First-principles data

PBE+D3(BJ) gives the (110) cubic CdAg₂Li surface (Fm-3m) (4.6 Å thick layer) (remark: doubtful: it includes the strain energy of another functional's geometry) a surface energy γ of 1.12 J m-2.

SevenNet-l3i5 (machine-learned potential) predicts that the (110) anatase iridium dioxide surface (4.1 Å thick layer) has a surface energy γ of 1.16 J m-2.

PBEsol gives the (110) cubic AlRu₂Nb surface (Fm-3m) (8.6 Å thick layer) (remark: doubtful: it includes the strain energy of another functional's geometry) a surface energy γ of 2.78 J m-2.

MACE-MPA-0 (machine-learned potential) gives the (10-10) trigonal GaInSc₂O₆ surface (P-3m1) (11.7 Å thick layer) a surface energy γ of 0.83 J m-2.

bond-order (force field) gives the (11-20) rhombohedral ordered Cd₀.₈Zn₀.₂Te surface (R3m) (9.1 Å thick layer) a surface energy γ of 0.58 J m-2.

PET-OMat-S (machine-learned potential) gives the (100) orthorhombic SnCuAg₂ surface (Pmmn) (9.4 Å thick layer) a surface energy γ of 0.65 J m-2.

PET-OMat-S (machine-learned potential) predicts that the (100) tetragonal Ga₅P₂As₂Sb surface (I-4m2) (8.0 Å thick layer) has a surface energy γ of 0.55 J m-2.

PBE predicts that the (001) surface of Ti2Pd3 (Cmcm) (6.9 Å film) has a surface energy γ of 1.49 J m-2.

LDA gives the (11-20) surface of TiMoC2 (R-3m) (4.5 Å film) (remark: doubtful: it includes the strain energy of another functional's geometry) a surface energy γ of 3.52 J m-2.

MACE-MPA-0 (machine-learned potential) gives the (110) body-centered cubic molybdenum surface (11.1 Å thick layer) a surface energy γ of 2.77 J m-2. Experiment gives Mo (bcc, Im-3m) a mean surface energy of 2.2 J/m².

PBE predicts that the (110) Heusler SnNi₂Li surface (4.2 Å thick layer) has a surface energy γ of 0.86 J m-2.

PET-OMAD-S (machine-learned potential) predicts that the (11-20) rhombohedral HgCdSTe surface (R3m) (6.7 Å thick layer) has a surface energy γ of 0.21 J m-2.